Simulation summary

When a Ga atom (neighbours O at 1.81, 1.81, 1.85 and 1.94 Å; nearest metal Zn at 3.02 Å; 2.34 Å from the defect) at interstitial H (charge +1; as a hydroxyl; nearest metals Ga at 2.3 Å, Zn at 2.6 Å, In at 2.6 Å, Zn at 3.1 Å and Zn at 3.4 Å) in amorphous InGaZnO4 of low density (5.24 g/cm³) is calculated with HSE06 on r2SCAN geometries (remark: such values missed their lab check; a learned potential made the glass), the nuclear quadrupole coupling constant C_Q of ⁷¹Ga is 23.1 MHz and the η_Q is 0.19.
When a Ga atom (with a share of the trapped electrons; neighbours O at 1.99, 2.02, 2.13 and 2.26 Å; nearest metal Ga at 2.45 Å; 1.45 Å from the defect) at an O vacancy (charge 0; the missing O was bonded to 3 Ga; nearest metals Ga at 1.4 Å, Ga at 1.5 Å, Ga at 2.3 Å, Ga at 3.2 Å and Ga at 3.6 Å) in Ga₂O₃ with an amorphous structure is calculated with HSE06 on r2SCAN geometries (remark: such values missed their lab check; a learned potential made the glass), the nuclear quadrupole coupling constant C_Q of ⁷¹Ga is -26.8 MHz and the η_Q is 0.33.
When a Ga atom (with a share of the trapped electrons; neighbours O at 1.84, 1.87 and 2.29 Å; nearest metal Ga at 2.48 Å; 1.45 Å from the defect) at an O vacancy (charge 0; the missing O was bonded to 1 In and 2 Ga; nearest metals Ga at 1.4 Å, Ga at 1.7 Å, In at 2.3 Å, Ga at 3.5 Å and Zn at 3.6 Å) in amorphous multicomponent oxide with In, Ga and Zn cations in a mole ratio of 2:3:1 is calculated with HSE06 on r2SCAN geometries (remark: such values missed their lab check; a learned potential made the glass), the nuclear quadrupole coupling constant C_Q of ⁷¹Ga is 41.4 MHz and the η_Q is 0.43.
When a Ga atom (bonded to 5 O; 3.29 Å from the defect) at an O vacancy holding one H (charge +1; as H on metal; the missing O was bonded to 2 Ga and 2 Zn; nearest metals Ga at 1.9 Å, Zn at 2.0 Å, Zn at 2.3 Å, Ga at 2.4 Å and Ga at 3.2 Å) in amorphous Ga-Zn oxide (Ga:Zn = 5:1) is calculated with LAK on r2SCAN geometries (remark: such values missed their lab check; a learned potential made the glass), the nuclear quadrupole coupling constant C_Q of ⁷¹Ga is -19.6 MHz.
When a Ga atom (neighbours O at 1.80, 1.80, 1.85 and 1.91 Å; nearest metal Zn at 2.98 Å; 2.42 Å from the defect) at interstitial H (charge +1; as a hydroxyl; nearest metals Ga at 2.4 Å, Zn at 2.5 Å, Ga at 3.2 Å, In at 3.3 Å and In at 3.6 Å) in amorphous multicomponent oxide with In, Ga and Zn cations in a mole ratio of 1:1:2 is calculated with r2SCAN (remark: such values missed their lab check; a learned potential made the glass; the sign means little, as η is near 1), the nuclear quadrupole coupling constant C_Q of ⁷¹Ga is 15.8 MHz and the η_Q is 0.99.
When a Ga atom (bonded to 4 O at 1.79 to 1.93 Å) in amorphous multicomponent oxide with In, Ga and Zn cations in a mole ratio of 1:3:6 (pristine structure from quench run 1) is calculated with r2SCAN with semicore states (remark: such values missed their lab check; a learned potential made the glass), the nuclear quadrupole coupling constant C_Q of ⁷¹Ga is 23.5 MHz.